{"formula": "AgAu2Nb (110) surface", "sg": "P4/mmm", "case": "t_film = 6.1 Å", "xc": "PET-OMat-S (machine-learned potential)", "surface energy [J/m2]": 1.30}
{"formula": "AlBa3N3 (0001) surface", "sg": "P6_3/m", "case": "t_film = 11.1 Å", "xc": "TM", "remark": "doubtful: it includes the strain energy of another functional's geometry", "surface energy [J/m2]": 0.51}
{"formula": "TiHf2C2 (100) surface", "sg": "C2/m", "case": "t_film = 9.5 Å", "xc": "PET-OMat-S (machine-learned potential)", "surface energy [J/m2]": 2.34}
{"formula": "Mo3W2V3 (100) surface", "sg": "Immm", "case": "t_film = 6.1 Å", "xc": "r2SCAN+SOC", "surface energy [J/m2]": 3.53}